{"formula": "ordered Hf0.5Ti0.5Si2", "sg": "No. 22", "case": "neutral missing Si atom (VSi) (10-fold site), 36-atom supercell, referenced to the pure elements", "xc": "PET-OMAD-S (machine-learned potential)", "energy of formation [eV]": 2.39}
{"formula": "ordered Ta0.25Nb0.75C", "sg": "No. 187", "case": "neutral Ta-on-Nb antisite defect (TaNb) (site 2 of 2), 32-atom supercell, referenced to the pure elements", "xc": "PBE", "energy of formation [eV]": 0.01}